Calculated properties

We ran HISS on missing O atom near the interface of amorphous HfO2 with amorphous Al2O3 (5.2 Å from interface 2 in a-HfO2, coordinated by 4 Hf) (remark: one site in one model; shallow levels aren't counted; a lower structure may be missing) and found that its stable charge with the Fermi level at the VBM of amorphous HfO2 is 2 e and its stable charge with the Fermi level at the CBM of amorphous HfO2 is -2 e.
When missing O atom near the interface of amorphous HfO2 with amorphous SiO2 (layer: amorphous HfO2, distance from interface 1: 0.3 Å, bonded atoms: 1 Hf + 1 Si) is calculated with HSE06 hybrid DFT (remark: one site in one model; shallow levels aren't counted; a lower structure may be missing), the stable charge with the Fermi level at the VBM of amorphous HfO2 is 2 e and the stable charge with the Fermi level at the CBM of amorphous HfO2 is 0.00 e.